Calculated properties

PBEsol on rescaled r²SCAN geometries gives (100) cleavage through a layer of substitutional Cd on Cu sites in copper (Cu) [Fm-3m, no. 225] (Cd coverage 3.92 atoms nm⁻² or 1 per 4 primitive 1×1 cells, no net cell charge, cleavage through a 1.79 Å interlayer gap) (remark: the same calculation in r2SCAN missed its lab check) a segregation energy per Cd atom from the bulk to the relaxed fracture surface (negative for an embrittler) of -1.02 eV and a relative shift of the relaxed separation work from the pure-crystal value of -17.7 %.